First-principles data

When O6Pb2SnTi (space group P4/mmm) (at a pressure of 6 GPa) is calculated with DFT-PBEsol, the unit-cell edge length a is 3.967 Å, the c lattice constant is 7.886 Å, the mass density is 9.058 g/cm^3, the mean NN distance is 2.110 Å, the minimum distance from Sn to its nearest neighbors is 1.983 Å and the largest Sn–ligand distance in the first coordination shell is 2.043 Å.
We ran DFT-PBEsol on Mg3PSb (space group P3m1) and found that its unit-cell edge length a is 4.353 Å, its c lattice constant is 6.846 Å, its mass density is 3.335 g/cm^3, its mean NN distance is 2.697 Å, its minimum distance from Sb to its nearest neighbors is 2.758 Å and its largest Sb–ligand distance in the first coordination shell is 3.052 Å.